Calculated properties

tetragonal MnZn₂InN (P4/mmm) by MS-B86bl (remark: doubtful: it includes the strain energy of another functional's geometry) → formation energy from the elements 0.26 eV/atom
monoclinic Si₃CS₈ (C2) by SevenNet-0+D3(BJ) (machine-learned potential) → formation energy from the elements -0.35 eV/atom
trigonal NaLiAgF₆ (P3̄1c) by PBEsol → formation energy from the elements -1.76 eV/atom
orthorhombic Ru₂Ni₄CoCu (C222) by r²SCAN (remark: doubtful: it includes the strain energy of another functional's geometry) → formation energy from the elements 0.21 eV/atom
trigonal ordered PbHgS₀.₅Te₁.₅ (P3m1) by HSE06 → formation energy from the elements -0.23 eV/atom
tetragonal Co₄Rh (I4/m) by vdW-DF-cx (remark: doubtful: it includes the strain energy of another functional's geometry) → formation energy from the elements 0.07 eV/atom
orthorhombic ordered ZnGa₀.₅In₀.₅ (Pmma) by HSE06 (remark: doubtful: it includes the strain energy of another functional's geometry) → formation energy from the elements 0.09 eV/atom
Mg2Zn3O5 (Imm2) by MACE-MPA-0 (machine-learned potential) → formation energy from the elements -2.05 eV/atom
cubic Rb₂NaSmCl₆ (Fm3̄m) by r²SCAN → formation energy from the elements -2.26 eV/atom
ScO2 (Fm-3m) by r2SCAN+rVV10 → formation energy from the elements -2.83 eV/atom
monoclinic Mn₃CoPt₄ (C2/m) by PBEsol (remark: not the ground state) → formation energy from the elements -0.22 eV/atom
tetragonal ordered SnTaTe₀.₂₅Se₀.₇₅ (I4mm) by LDA → formation energy from the elements -0.06 eV/atom